Q: What does DFT-PBEsol give for the vacancy-Bi pair (V_{Si}–Bi_{Si}) in diamond cubic silicon (in the lowest form on its migration path) (remark: the same calculation in r2SCAN missed its lab check)?
A: The relaxation volume for q = -1, E_F at the VBM is -5.2 Å3 and the relaxation volume in charge state -1 with the Fermi level at the conduction band minimum is -2.2 Å3.

Task: estimate the harmonic transition-state theory on rev-vdW-DF2 result for the reaction Cu(CH3CH(CH2)NC(CH3)NCH(CH3)CH3)* → Cu* + CH3CH(CH2)NC(CH3)NCH(CH3)CH3* on Al-terminated θ-CuAl2(001) (remark: this method missed its lab check on barriers; the surface itself rearranges; the saddle has no imaginary mode on a rigid slab).
Answer: log10 k_b (s⁻¹ per site, unit coverages) at 300 °C 6.4

Q: What does ωB97M-V//r2SCAN+rVV10 with a CCSD(T) cluster correction give for the reaction O-H* + B2H6 → O-BH2* + BH3* + H2 (with further changes of bonds) on methyl-terminated amorphous SiO2 with residual OH (2.8 Si-CH3 and 1.4 OH per nm²), a model of SiOCH (1.45 nm² cell) (remark: r2SCAN+rVV10 missed its lab check on barriers; one patch of a glass that a learned potential made; other bonds change too; the slab may have a lower form)?
A: The energy of the transition state with respect to the separated reactants is 0.81 eV.

Q: What does LC-ωPBE-D3(BJ)/SMD//B3LYP-D4 with no outer waters give for the aqueous conversion of [Cu(H3SiO4)(OH)(H2O)3] (square pyramidal, doublet, ligand bound by 1 O, protonated at O ×3) to [Cu(H2SiO4)(H2O)2] (square planar, doublet, ligand bound by 2 O, protonated at O ×2) (balanced by liquid water; ligand, in any protonation state: silicate) (remark: not checked against measurements)?
A: The ΔG°(25 °C) is 0.0 kJ/mol.

Task: estimate the rev-vdW-DF2 on r2SCAN+rVV10 geometries result for single Al atom on freestanding 1H-MoTe2 monolayer with an Te divacancy formed by removing the top and bottom Te atoms of one column (remark: the same calculation in r2SCAN+rVV10 missed its lab check).
Answer: E_sheet + E_free atom − E_sheet+atom at the most stable site 3.14 eV and energy of the lowest-energy site referenced to the adatom on the pristine sheet -1.81 eV

Q: What does PBE0-D3(BJ)/SMD//B3LYP-D4 give for the aqueous cleavage of the Si-O bond of SiF3-OSi(NH2)3 (a cluster model of silicon oxynitride) by HF (3 further explicit waters, etchant at 1 mol/L, an alternative to the lowest path found, associative path) (remark: this method missed its lab check)?
A: The largest free energy barrier at 25 °C measured from the reactants or any preceding minimum is 39.8 kJ/mol.

Q: What does DFT-HSE06 give for interstitial Ni in wurtzite BeO in P63mc (with the pure elements as reservoirs) (remark: a lower state may be missing; a hybrid suits this metal reservoir poorly; not checked against measurements)?
A: The ΔH_f (E_F = E_VBM + E_g/2) is 7.62 eV, the favoured charge state with the Fermi energy at the middle of the band gap is 1 e, the formation energy in the +3 charge state with the Fermi level at the valence band maximum is -0.98 eV, the formation energy in the +2 charge state with the Fermi level at the valence band maximum is -0.88 eV, the formation energy in the +1 charge state with the Fermi level at the valence band maximum is 2.84 eV and the formation energy in the 0 charge state with the Fermi level at the valence band maximum is 8.19 eV.

Task: estimate the DFT-HSE06 result for interstitial Fe inside the layer in free-standing monolayer 1T-SnS2 (remark: the same atoms are lower as another defect; may be a broken-symmetry spin state; such sites, shapes and spins missed their lab check).
Answer: M_tot (spin only, q = 0) 2 μ_B

Task: estimate the ωB97M-V/SMD//B3LYP-D4 with 12 explicit outer waters plus a DLPNO-CCSD(T) correction found without them result for the aqueous ligand exchange reaction [TiO(C2O4)(OH)2]²⁻ + C2H2O4 → [Ti(C2O4)2(OH)2]²⁻ + H2O (ligand, in any protonation state: oxalate) (remark: not checked against measurements, and ωB97M-V/SMD's mean absolute error on binding constants is 1.8 log units).
Answer: log K at 25 °C 10.2

Q: What does r2SCAN-D4//ωB97X-D3(BJ) give for the gas-phase ion-pair formation e⁻ + BHMe2 → BMe2⁺ + H⁻ + e⁻ (remark: not checked against measurements)?
A: The thermodynamic threshold (T = 0 K) is 9.62 eV.

Task: estimate the ωB97M-V/SMD//B3LYP-D4 result for hydrolytic cleavage of the silicon–carbon bond of the low-k organosilicate model compound SiF3-CH3 by H3O⁺ in aqueous acid (2 further explicit waters, etchant at 1 mol/L, associative path) (remark: this method missed its lab check; probably too high, as the hydronium must stay beside the bond).
Answer: ΔG of the reactant complex vs. separated reactants (25 °C) 37.1 kJ/mol, free energy ΔG of the reaction intermediate referenced to infinitely separated reactants (adduct, 25 °C) 65.7 kJ/mol, Gibbs energy of the second transition state relative to the separated reactants (Si-O forms, Si-C breaks and 2 H transfers, 25 °C) 186.5 kJ/mol and ΔG_PC relative to isolated reactants (T = 25 °C) -22.0 kJ/mol

Task: estimate the ωB97M-V//ωB97X-D3(BJ) result for the reaction Bi(SH)3(g) + e⁻ → Bi(SH)2⁻(g) + SH(g) (remark: not checked against measurements).
Answer: thermodynamic threshold (T = 0 K) 0.26 eV

Task: estimate the ωB97M-V//PBE0-D3(BJ) result for the gas-phase reaction Nb((CH3)3CN)(N(CH3)2)3 → Nb((CH3)3CN)(N(CH3)2)2 + N(CH3)2 (remark: not checked against measurements).
Answer: enthalpy of reaction at 298 K 342.5 kJ/mol

Q: What does PW6B95-D3(BJ)//ωB97X-D3(BJ) give for the reactant complex of the gas-phase oxidative addition Ir(EtCp) + H2O → IrH(EtCp)(OH) (triplet) (remark: not checked against measurements; strong spin-orbit coupling is left out)?
A: The enthalpy at 298 K with respect to the infinitely separated reactants is -82.1 kJ/mol.

Task: estimate the transition-state theory on r2SCAN+rVV10 result for the etch step *AlF + HF(g) → *AlF-F + H (on 1 O) (HF splitting its H-F bond; once the site has reacted with 1 HF) on Al2O3(0001) (α phase, bare surface) (1.37 nm² cell) (remark: not checked against measurements; a barrierless path may exist).
Answer: log10 r (r in s⁻¹ per free site) from the gas phase at 1 Torr, 250 °C 3.7, log10 r (r in s⁻¹ per free site) from the gas phase at 1 Torr, 600 °C 2.9, log10 of the rate constant (s⁻¹) from the adsorbed state at 25 °C 3.6, log10 of the rate constant (s⁻¹) from the adsorbed state at 250 °C 7.0 and log10 of the rate constant (s⁻¹) from the adsorbed state at 600 °C 8.9

Q: What does transition-state theory on r2SCAN+rVV10 (no better than guessing on published processes) give for the initial uptake of tricarbonyl(trimethylenemethane)ruthenium after the inhibitor acetic acid (100 Pa; a full layer wherever it stays) on H-terminated Si(100)-(2×1) (one H per dimer atom) vs. a-SiO2 (4.1 OH/nm²) (precursor at 10 Pa) (remark: this method missed its lab check on sticking probabilities; first steps on ideal surfaces, not a film's selectivity; one patch of a glass that a learned potential made; the reference surface relaxed to a lower form; the slab has a lower form; this approach missed its lab check on selectivity; uptake on H-terminated Si is rough; uptake on SiO2 may be too high)?
A: The log10 relative uptake rate (H-terminated Si vs. SiO2, 150 °C) is 3.4 and the log10 relative uptake rate (H-terminated Si vs. SiO2, 250 °C) is 3.2.

Q: What does optB88-vdW//rev-vdW-DF2 give for the surface reaction CH3OH* + F* ⟶ CH3O* + HF* on the Mo(321) slab (remark: the same calculation in rev-vdW-DF2 missed its lab check)?
A: The transition-state energy relative to the separately adsorbed reactants is 0.75 eV.

Q: What does r2SCAN + defect scattering theory give for an interstitial N atom (N_{i}) in IrAl in Pm-3m, No. 221 (remark: not checked against measurements; may not be converged with the cell's size; spin-orbit coupling would change it)?
A: The residual resistivity increase per at.% of defects, dilute limit is 42.2 μΩ cm per at.%.

Q: What does LAK on r2SCAN geometries give for an In atom (bonded to 6 O; 2.30 Å from the defect) at interstitial H (charge -1; as a hydroxyl; nearest metals In at 2.3 Å, Zn at 2.4 Å, Zn at 2.6 Å, In at 2.7 Å and Zn at 2.7 Å) in amorphous In-Zn oxide (In:Zn = 1:3) (remark: such values missed their lab check, which had only other elements; a learned potential made the glass; it may ionize in a larger cell; metals trap two of the electrons, and in HSE06 such forms are almost never as stable as charge +1)?
A: The ¹¹⁵In quadrupolar coupling constant C_Q is -84 MHz.

Task: estimate the r2SCAN+rVV10 result for an isolated slab with 8 metal-atom layers built from bulk ferroelectric Pca21 ZrO2 in the (100) orientation (polar axis c, bare) (remark: not checked against measurements).
Answer: layer-averaged cation Bader charge (cation layer 1 from the surface, mean of top and bottom) 2.60 e, layer-averaged cation Bader charge (cation layer 2 from the surface, mean of top and bottom) 2.67 e, layer-averaged cation Bader charge (cation layer 3 from the surface, mean of top and bottom) 2.68 e and layer-averaged cation Bader charge (cation layer 4 from the surface, mean of top and bottom) 2.68 e

Task: estimate the LAK on r2SCAN geometries result for an O atom (bonded to 3 Ga at 1.89 to 1.94 Å) in amorphous phase of In-Ga-Zn-O with 2:2:1 cation stoichiometry (defect-free, quenched sample 4) (remark: such values missed their lab check; a learned potential made the glass).
Answer: ¹⁷O quadrupolar coupling constant C_Q 5.12 MHz

Task: estimate the optB88-vdW//rev-vdW-DF2 result for the surface reaction CH3CH(a) → CH3(a) + CH(a) over Si-terminated PtSi(011) (axes b < a < c) (remark: the same calculation in rev-vdW-DF2 missed its lab check).
Answer: E_a from the adsorbed reactant 2.34 eV

Task: estimate the DD-PBE0 on HSE06 geometries result for a Ru dopant on a Zn site (Ru_{Zn}) in wurtzite zinc oxide in P63mc, No. 186 (charge +1, spin 5/2, about C3v symmetry, nucleus: Zn with 4 O at 1.95 to 2.02 Å, 3.29 Å from the atom with the most spin, mean of 3 alike) (remark: the isotropic part lacks core polarization).
Answer: isotropic hyperfine coupling constant of ⁶⁷Zn 0.33 MHz and ⁶⁷Zn anisotropic hyperfine constant b (A∥ = a + 2b) 0.20 MHz

Task: estimate the r2SCAN-D4//ωB97X-D3(BJ) result for gaseous i-C3F7 (name: heptafluoroisopropyl radical) (remark: this method's mean absolute error is over its lab check's limit).
Answer: electron affinity (adiabatic) 2.35 eV

Task: estimate the RPBE ΔSCF on r2SCAN+rVV10 geometries result for a surface Si atom (bonded to 4 Co; 2.9 Å below the surface's top heavy atom; one of 9 alike) of bare CoSi2(111), ending in a Si-Co-Si trilayer (remark: its lab check passed, but had no case like this).
Answer: Si 2p3/2 XPS peak position on a Fermi-referenced binding-energy scale calibrated with one measured line 99.44 eV and Si 2p3/2 CLS relative to the substrate component -0.05 eV

Task: estimate the transition-state theory with Eckart tunneling on r2SCAN-D4//ωB97X-D3(BJ) result for the gas-phase oxidative addition RhCp(CO) + CH4 → RhH(CH3)Cp(CO) (remark: the same calculation in ωB97M-V missed its lab check on rates; overstated, as the saddle lies below the reactants; may be far slower at low pressure).
Answer: log10(k_∞/cm³ molecule⁻¹ s⁻¹) at 100 °C -9.2, log10(k_∞/cm³ molecule⁻¹ s⁻¹) at 200 °C -9.3, log10(k_∞/cm³ molecule⁻¹ s⁻¹) at 300 °C -9.6 and log10(k_∞/cm³ molecule⁻¹ s⁻¹) at 400 °C -10.0

Task: estimate the r2SCAN+rVV10 result for Gd/Ta co-doped tetragonal Hf0.5Zr0.5O2 (P42/nmc) with 3.12% Gd and 3.12% Ta on the cation sites (stress-free, one quasi-random Hf15Zr15GdTaO64 cell) (remark: this method missed its lab check).
Answer: ΔE relative to the polar Pca2_1 phase 47.8 meV per formula unit

Q: What does rev-vdW-DF2 give for HCHO* → CH2* + O* on the Si-terminated tetragonal WSi2(112) surface (remark: not checked against measurements; the surface itself rearranges)?
A: The ΔE of reaction with adsorbates at infinite separation is -0.87 eV.

Task: estimate the HSE06-D3(BJ)//r2SCAN+rVV10 result for the reaction O-H* + O-SiH(NMe2)2* → (O)2SiH(NMe2)* + HNMe2 (later ligand exchange; following O-H* + SiH(NMe2)3 → O-SiH(NMe2)2* + HNMe2; the grafted Si is bonded to one O of the surface) on amorphous InGaZnO4 with 6.9 OH per nm² (1.16 nm² cell) (remark: r2SCAN+rVV10 missed its lab check on barriers; may be largely strain; one patch of a glass that a learned potential made).
Answer: activation energy 1.31 eV, E_a,rev (from adsorbed products) 0.72 eV and ΔE‡_overall, largest rise from any state to a subsequent one, desorption step included 1.31 eV

Task: estimate the DFT-HSE06 result for substitutional Zr–Se vacancy complex, with Zr at the W site, in freestanding monolayer 2H-WSe2 (remark: not checked against measurements).
Answer: E_bind (neutral pair from neutral constituents, isolated defects minus complex) 0.22 eV

Q: What does DFT-HSE06 give for AlN in the wurtzite structure (stress-free, single domain)?
A: The elastic stiffness coefficient c11 (Voigt notation) is 407 GPa, the elastic stiffness coefficient c12 (Voigt notation) is 141 GPa, the elastic stiffness coefficient c13 (Voigt notation) is 109 GPa, the elastic stiffness coefficient c33 (Voigt notation) is 381 GPa and the elastic stiffness coefficient c44 (Voigt notation) is 123 GPa.

Task: estimate the B2GP-PLYP-D3(BJ)//ωB97X-D3(BJ) result for gaseous AlMe2(nBu) (name: butyldimethylaluminium) (remark: not checked against measurements; the ion is at best metastable).
Answer: electron affinity (adiabatic) -0.05 eV and vertical detachment energy of the anion 0.67 eV